Computed values

1. OH* dissociation to H* and O* on the Cu(111) surface: harmonic transition-state theory on rev-vdW-DF2 (remark: this method missed its lab check on barriers) log10 of the forward rate constant in s⁻¹ (200 °C) -2.6, log10 of the forward rate constant in s⁻¹ (300 °C) 0.2, log10 of the forward rate constant in s⁻¹ (400 °C) 2.1, log10 of the backward rate constant in s⁻¹ (300 °C, per site at unit coverages) 4.7
2. surface step H2* + Cl* → HCl* + H* over Al/Co-terminated CoAl(110): harmonic transition-state theory on r2SCAN+rVV10//rev-vdW-DF2 (remark: the same calculation in rev-vdW-DF2 missed its lab check on barriers; only an estimate, as no saddle converged; the slab's lower magnetic state isn't used) log10 of the forward rate constant in s⁻¹ (200 °C, per site at unit coverages) -2.9, log10 of the forward rate constant in s⁻¹ (300 °C, per site at unit coverages) -0.7, log10 of the forward rate constant in s⁻¹ (400 °C, per site at unit coverages) 0.9, log10 of the backward rate constant in s⁻¹ (300 °C, per site at unit coverages) 6.3
3. reaction Si2H6* → 2 SiH3* on Si-terminated MnP-type RhSi(011) (axes b < a < c): harmonic transition-state theory on optB88-vdW//rev-vdW-DF2 (remark: the same calculation in rev-vdW-DF2 missed its lab check on barriers; the barrier may be far too high, as the path may not begin at the reactant's lowest pose; only an estimate, as no saddle converged) log10 of the forward rate constant in s⁻¹ (200 °C) 7.3, log10 of the forward rate constant in s⁻¹ (300 °C) 8.6, log10 of the forward rate constant in s⁻¹ (400 °C) 9.5, log10 of the backward rate constant in s⁻¹ (300 °C, per site at unit coverages) -3.6, log10 of the reaction probability per collision from the gas (300 °C) -2.1
4. reaction Ti(CH3CH(CH3)O)2* → Ti(CH3CH(CH3)O)* + CH3CH(CH3)O* on Al-terminated γ-TiAl(110): harmonic transition-state theory on optB88-vdW//rev-vdW-DF2 (remark: the same calculation in rev-vdW-DF2 missed its lab check on barriers) log10 of the forward rate constant in s⁻¹ (200 °C) -0.5, log10 of the forward rate constant in s⁻¹ (300 °C) 1.9, log10 of the forward rate constant in s⁻¹ (400 °C) 3.6, log10 of the backward rate constant in s⁻¹ (300 °C, per site at unit coverages) 8.8
5. reaction Ni(CO)4* → Ni(CO)3* + CO* on Al/Ni-terminated NiAl(110) precovered with 3.2 CH3 per nm², surface cell area 0.94 nm²: harmonic transition-state theory on rev-vdW-DF2 (remark: this method missed its lab check on clean surfaces' barriers; it may split as it lands; may be too fast, as any rise to the separated fragments isn't counted) log10 of the forward rate constant in s⁻¹ (200 °C) 11.6, log10 of the forward rate constant in s⁻¹ (300 °C) 11.8, log10 of the forward rate constant in s⁻¹ (400 °C) 11.9
6. elementary step H2O* + Cl* ⟶ HCl* + OH* on Ni-terminated δ-phase Ni2Si(100) (axes b < a < c): harmonic transition-state theory on r2SCAN+rVV10//rev-vdW-DF2 (remark: the same calculation in rev-vdW-DF2 missed its lab check on barriers; a lower minimum lies just before the saddle) log10 of the forward rate constant in s⁻¹ (200 °C, per site at unit coverages) 5.0, log10 of the forward rate constant in s⁻¹ (300 °C, per site at unit coverages) 6.2, log10 of the forward rate constant in s⁻¹ (400 °C, per site at unit coverages) 6.9
7. loss of one F atom from adsorbed SiF2N(CH3)2 to the surface, forming SiFN(CH3)2* and F*, on Si-terminated MoSi2(112) in the tetragonal phase: harmonic transition-state theory on r2SCAN+rVV10//rev-vdW-DF2 (remark: the same calculation in rev-vdW-DF2 missed its lab check on barriers) log10 of the forward rate constant in s⁻¹ (200 °C) 4.2, log10 of the forward rate constant in s⁻¹ (300 °C) 5.7, log10 of the forward rate constant in s⁻¹ (400 °C) 6.8
8. elementary step Al(C2H5)Br* + * → Al(C2H5)* + Br* on Al3Ta(110) with Al termination: harmonic transition-state theory on optB88-vdW//rev-vdW-DF2 (remark: the same calculation in rev-vdW-DF2 missed its lab check on barriers; the saddle has no imaginary mode on a rigid slab) log10 of the forward rate constant in s⁻¹ (200 °C) 8.4, log10 of the forward rate constant in s⁻¹ (300 °C) 9.1, log10 of the forward rate constant in s⁻¹ (400 °C) 9.7, log10 of the backward rate constant in s⁻¹ (300 °C, per site at unit coverages) 12.3
9. decomposition of chemisorbed or physisorbed CHOH to surface-bound HCO and H on N/Ti-terminated TiN(100): harmonic transition-state theory on RPBE//rev-vdW-DF2 log10 of the forward rate constant in s⁻¹ (200 °C) 8.0, log10 of the forward rate constant in s⁻¹ (300 °C) 8.8, log10 of the forward rate constant in s⁻¹ (400 °C) 9.4, log10 of the backward rate constant in s⁻¹ (300 °C, per site at unit coverages) 6.3
10. the reaction NbF5* + SiI3* → NbF4* + SiFI3* on Si-terminated NbSi2(10-12): harmonic transition-state theory on RPBE//rev-vdW-DF2 (remark: further bonds break past the saddle) log10 of the forward rate constant in s⁻¹ (200 °C, per site at unit coverages) 3.0, log10 of the forward rate constant in s⁻¹ (300 °C, per site at unit coverages) 4.5, log10 of the forward rate constant in s⁻¹ (400 °C, per site at unit coverages) 5.6, log10 of the backward rate constant in s⁻¹ (300 °C, per site at unit coverages) 0.1
11. cyclo[CH(SiH)CHCHCHCH](a) → cyclo[CH(Si)CHCHCHCH](a) + H(a) step on a TaSi2(10-12) slab with Si termination: harmonic transition-state theory on optB88-vdW//rev-vdW-DF2 (remark: the same calculation in rev-vdW-DF2 missed its lab check on barriers) log10 of the forward rate constant in s⁻¹ (200 °C) 12.9, log10 of the forward rate constant in s⁻¹ (300 °C) 12.9, log10 of the forward rate constant in s⁻¹ (400 °C) 13.0, log10 of the backward rate constant in s⁻¹ (300 °C, per site at unit coverages) 11.0
12. decomposition of surface-bound CHOH to surface-bound CH and OH on silicon-terminated Mo3Si(110): harmonic transition-state theory on RPBE//rev-vdW-DF2 log10 of the forward rate constant in s⁻¹ (200 °C) 9.6, log10 of the forward rate constant in s⁻¹ (300 °C) 10.3, log10 of the forward rate constant in s⁻¹ (400 °C) 10.8, log10 of the backward rate constant in s⁻¹ (300 °C, per site at unit coverages) -1.2